Computed values

At the one-shot HSE06 on r2SCAN+rVV10 orbitals and geometries level, a free-standing (111) film of 5 cation layers cut from polar orthorhombic (Pca21) ZrO2 (polar axis c, at -1.5% biaxial strain, with 1 × (OH⁻ added on the positive face and H⁺ added on the negative face) per 44 Å² cell) (remark: not checked against measurements) shows a surface formation energy (mean of both faces, relative to the equally strained crystal and free H2O at 0 K) of 0.82 J/m2, an energy relative to the bulk monoclinic (P21/c) phase without strain and free H2O at 0 K of 305.7 meV per cation, a relative energy of the identically strained bulk counterpart (unstrained monoclinic P21/c bulk taken as zero) of 78.4 meV per cation and an E$_{ads}$ per charge pair put on the faces of the bare film by taking up H$_2$O (negative if favourable) of -2.037 eV.